Task: estimate the r²SCAN result for interstitial F in amorphous In-Ga-Zn oxide (In:Ga:Zn = 4:1:1) (at a site where it rests at charge -1 as a fluoride ion, with F bonded to In at 2.08 Å, In at 2.15 Å, In at 2.26 Å, Fermi level at the conduction band minimum, against ½F2) (remark: a learned potential made the glass; not checked against measurements; one site in one model).
Answer: energy of formation for charge state -1 -2.78 eV

Task: estimate the optB88-vdW//rev-vdW-DF2 result for Al(C2H5)(MeCp) adsorbed on Al/Sc-terminated Al3Sc(111) (remark: the same calculation in rev-vdW-DF2 missed its lab check).
Answer: ΔEf (vs. Al(s), CH4(g), H2(g)) 6.24 eV

Q: What does rev-vdW-DF2 give for N(ads) on Ir(111) predosed with F to 13.6 atoms per nm² (supercell area of 1.03 nm²) (remark: this method missed its lab check on clean surfaces)?
A: The formation energy ΔEf with respect to gaseous NH3 and H2 is 1.66 eV and the adsorption energy difference from the bare surface (positive if weaker) is 1.16 eV.

Q: What does RPBE//rev-vdW-DF2 give for CH2CH(CH2)O on the (211) surface of rhodium (remark: the same calculation in rev-vdW-DF2 missed its lab check)?
A: The formation energy referenced to gas-phase CH4, H2O and H2 is 4.33 eV.

Task: estimate the rev-vdW-DF2 result for hydrogen adatom on CH3-precovered ruthenium (0001) (6.9 × 10¹⁴ CH3 per cm²) (supercell area of 1.02 nm²) (remark: this method missed its lab check on clean surfaces).
Answer: formation energy with H2(g) as the reference state -0.38 eV and adsorption energy difference from the bare surface (positive if weaker) 0.24 eV

Q: What does r²SCAN give for interstitial Cl in amorphous In-Ga-Zn oxide (In:Ga:Zn = 2:3:1) (mean over sites, Fermi level at the conduction band minimum, against ½Cl2) (remark: a learned potential made the glass; not checked against measurements)?
A: The energy of formation for charge state -1 is -0.72 eV.

Q: What does rev-vdW-DF2 give for cyclo-C(O)CHCHCHCHCHCHCH adsorbed on Cu(111) (remark: this method missed its lab check)?
A: The formation energy referenced to gas-phase H2O, CH4 and H2 is 9.73 eV.

Q: What does r2SCAN+rVV10//rev-vdW-DF2 give for CCCCC on Si-terminated CoSi2(111) (remark: the same calculation in rev-vdW-DF2 missed its lab check; the surface itself rearranges)?
A: The formation energy ΔEf with respect to gaseous CH4 and H2 is 10.73 eV.

Q: What does HSE06 give for one added water molecule (whole or as two hydroxyls) in amorphous In-Ga-Zn oxide (In:Ga:Zn = 3:1:1) (at a site beside a void where it rests at charge 0 as two hydroxyls, with O bonded to Ga at 1.89 Å, In at 2.23 Å, and O bonded to Ga at 1.97 Å, In at 2.23 Å, Fermi level at the conduction band minimum, against water vapour) (remark: a learned potential made the glass; not checked against measurements, and a related check on crystals missed; without dispersion; one site in one model)?
A: The energy of formation for charge state 0 is -0.72 eV.

Task: estimate the optB88-vdW//rev-vdW-DF2 result for CH3C(CH2)NH adsorbed on Ni/Si-terminated NiSi(111) (remark: the same calculation in rev-vdW-DF2 missed its lab check).
Answer: formation energy referenced to gas-phase CH4, NH3 and H2 1.16 eV

Task: estimate the HISS result for an N vacancy near the interface of Si3N4 on the polar faces of GaN (4.0 Å into the amorphous Si3N4 from interface 2, the N face, (000-1), of GaN against Si3N4, at a site bonded to 3 Si, Fermi level at the VBM of GaN, against N2 molecules) (remark: one site in one model; not converged with the cell's size; not checked against measurements).
Answer: formation energy for a defect charge of +3 -5.32 eV

Task: estimate the RPBE//rev-vdW-DF2 result for BN adsorbed on Al/Ir-terminated IrAl(110) (remark: the same calculation in rev-vdW-DF2 missed its lab check).
Answer: formation energy referenced to gas-phase BH3, NH3 and H2 -0.11 eV

Task: estimate the r2SCAN+rVV10//rev-vdW-DF2 result for SiFCH3 on Si-terminated TaSi2(10-12) (remark: the same calculation in rev-vdW-DF2 missed its lab check).
Answer: reaction energy of formation from gaseous CH4, SiH4, HF and H2 -1.52 eV

Q: What does r2SCAN+rVV10//rev-vdW-DF2 give for MoBr adsorbed on Mo(110) precovered with 23.2 B per nm² (1.12 nm² cell) (remark: the same calculation in rev-vdW-DF2 missed its lab check on clean surfaces)?
A: The ΔEf (vs. Mo(s), HBr(g), H2(g)) is -3.32 eV.

Q: What does optB88-vdW//rev-vdW-DF2 give for PH2 on Si-terminated Mo5Si3(110) (remark: the same calculation in rev-vdW-DF2 missed its lab check)?
A: The formation energy ΔEf with respect to gaseous PH3 and H2 is -1.79 eV.

Task: estimate the optB88-vdW//rev-vdW-DF2 result for cyclo[C(CH2)CCHCHCH] adsorbed on Sc/Si-terminated ScSi(010) (axes c < a < b) (remark: the same calculation in rev-vdW-DF2 missed its lab check).
Answer: formation energy ΔEf with respect to gaseous CH4 and H2 5.47 eV

Task: estimate the r²SCAN result for a substitutional nitrogen impurity (N_O) in an amorphous oxide of In and Zn in the atomic ratio 5:1 (n-type limit (EF at the CBM), chemical potentials set by ½N2 and ½O2, original first shell of the O site: Zn at 1.93 Å, In at 2.10 and 2.14 Å) (remark: a learned potential made the glass; not checked against measurements, and a related check on crystals missed; a single hole may be bound too weakly; one site in one model).
Answer: energy of formation for charge state 0 4.48 eV

Q: What does optB88-vdW//rev-vdW-DF2 give for Ti(NH3)Cl3 on the mixed nitrogen/titanium-terminated TiN (100) surface (remark: the same calculation in rev-vdW-DF2 missed its lab check)?
A: The formation energy relative to Ti(s), HCl(g), NH3(g) and H2(g) is -7.52 eV.

Task: estimate the rev-vdW-DF2 result for atomic Si adsorbed on Si-terminated tetragonal MoSi2(112) (remark: this method missed its lab check).
Answer: formation energy ΔEf with respect to gaseous SiH4 and H2 -0.19 eV

Q: What does HISS give for a single F-for-O substitution in a low-density model of amorphous InGaZnO4 at 4.75 g/cm³ (n-type limit (EF at the CBM), chemical potentials set by ½F2 and ½O2, original first shell of the O site: Zn at 2.06 Å, In at 2.07 and 2.09 Å) (remark: a learned potential made the glass; not checked against measurements; one site in one model)?
A: The energy of formation for charge state +1 is -0.72 eV and the energy of formation for charge state -1 is -1.30 eV.

Task: estimate the DD-PBE0 result for an interstitial O2 molecule in amorphous In-Ga-Zn oxide (In:Ga:Zn = 2:1:2) (at a site beside a void where it rests at charge 0 as a triplet O2 molecule, with O bonded to Zn at 2.45 Å, and O bonded to no metal, Fermi level at the conduction band minimum, against O2 gas) (remark: a learned potential made the glass; not checked against measurements, and a related check on crystals missed; without dispersion; one site in one model).
Answer: energy of formation for charge state -1 0.54 eV and energy of formation for charge state -2 -0.07 eV

Task: estimate the optB88-vdW//rev-vdW-DF2 result for Ni(cyclo[CCHCHCHCH])(CH2CHCH2) adsorbed on Al/Ni-terminated NiAl(110) precovered with 3.2 I per nm² (supercell area of 0.94 nm²) (remark: the same calculation in rev-vdW-DF2 missed its lab check on clean surfaces; the layer rearranges into a higher form than its reference, and a lower one may exist).
Answer: ΔEf (vs. Ni(s), CH4(g), H2(g)) 8.88 eV and adsorption energy difference from the bare surface (positive if weaker) 0.17 eV

Task: estimate the r²SCAN result for O vacancy near the amorphous Hf0.5Zr0.5O2/amorphous SiO2 interface (d = 3.1 Å from interface 1 into a-SiO2, local coordination 2 × Si, EF = EV (a-Hf0.5Zr0.5O2), μ ref. O2 molecule) (remark: one site in one model; a nearby site is lower; a lower state of another sort isn't counted; not checked against measurements).
Answer: formation energy for a defect charge of +1 4.73 eV

Task: estimate the optB88-vdW//rev-vdW-DF2 result for CH3C(N)NC adsorbed on Al/Co-terminated CoAl(110) (remark: the same calculation in rev-vdW-DF2 missed its lab check; the program warned about an electronic state).
Answer: formation energy referenced to gas-phase CH4, NH3 and H2 3.20 eV